First-principles data

Sr2IrInO6 (space group C2/m), neutral Sr vacancy, 30-atom cell by r²SCAN -> average outward breathing displacement of the defect's nearest neighbours 0.197 Å, greatest distance moved by any host atom 0.255 Å
intermetallic Sc$_9$HfAl$_2$ (space group P4/mmm), neutral Al-site vacancy (V$_{Al}$), 24-atom cell by r²SCAN -> average outward breathing displacement of the defect's nearest neighbours 0.054 Å, greatest distance moved by any host atom 0.086 Å
Ti$_4$TaV$_3$Si$_8$ (titanium tantalum vanadium silicide) (space group Pmm2), neutral Ti-site vacancy (v$_{Ti}$) (site 3 of 4), 32-atom cell by r²SCAN -> average outward breathing displacement of the defect's nearest neighbours -0.026 Å, greatest distance moved by any host atom 0.110 Å
MgZn$_2$O$_3$ (magnesium zinc oxide) (space group P-3m1), neutral O-site vacancy (V$_{O}$) (next to 6 Zn), 24-atom cell by r²SCAN -> average outward breathing displacement of the defect's nearest neighbours -0.075 Å, greatest distance moved by any host atom 0.440 Å
Al$_2$AsGa$_2$P$_3$ (space group Cmm2), neutral antisite P on the As sublattice (P$_{As}$), 32-atom cell by r²SCAN -> average outward breathing displacement of the defect's nearest neighbours -0.059 Å, greatest distance moved by any host atom 0.061 Å
Ti4Pt4GeSi3 (space group R3m), neutral Si vacancy (site 3 of 3), 36-atom cell by r²SCAN -> average outward breathing displacement of the defect's nearest neighbours 0.078 Å, greatest distance moved by any host atom 0.088 Å
Ca2GaAl (space group Cmcm), neutral Ga-on-Al antisite, 32-atom cell by r²SCAN -> average outward breathing displacement of the defect's nearest neighbours 0.005 Å, greatest distance moved by any host atom 0.026 Å
rock-salt ScN (space group Fm-3m), neutral N vacancy, 32-atom cell by GGA-PBEsol -> average outward breathing displacement of the defect's nearest neighbours 0.073 Å, greatest distance moved by any host atom 0.073 Å
Ge$_3$PtTe$_4$Y$_8$ (space group R-3m), neutral Ge-site vacancy (V$_{Ge}$), 32-atom cell by r²SCAN -> average outward breathing displacement of the defect's nearest neighbours 0.059 Å, greatest distance moved by any host atom 0.079 Å
ZrTa2Ir9 (space group P4/mmm), neutral Ir vacancy (site 4 of 4), 24-atom cell by r²SCAN -> average outward breathing displacement of the defect's nearest neighbours -0.021 Å, greatest distance moved by any host atom 0.124 Å
intermetallic MgRh$_2$Pt (space group P4/mmm), neutral Mg-site vacancy (V$_{Mg}$), 32-atom cell by r²SCAN -> average outward breathing displacement of the defect's nearest neighbours -0.063 Å, greatest distance moved by any host atom 0.080 Å
intermetallic LaZnAl (space group Imm2), neutral La-site vacancy (V$_{La}$) (site 1 of 2), 24-atom cell by r²SCAN -> average outward breathing displacement of the defect's nearest neighbours -0.044 Å, greatest distance moved by any host atom 0.169 Å